Calculated properties

Compound & Symmetry & Case & Method & Result \\
\hline
K4Cu3Zn4Ge3As13 & R3 & - & r2SCAN & total magnetic moment per atom 0.00 Bohr magnetons per atom \\
CuBS$_{2}$ & No. 33 & - & r²SCAN+rVV10 & ΔE$_{f}$ -0.47 eV atom⁻¹ \\
VOF3 & I41/a & temperature: 300 & r2SCAN & c-axis lattice thermal conductivity at room temperature from the Boltzmann transport equation with r2SCAN 0.61 W/(m·K) \\
Ta$_{2}$SiO$_{6}$(101) & No. 136 & - & r2SCAN & surface energy σ 1.59 J m-2 \\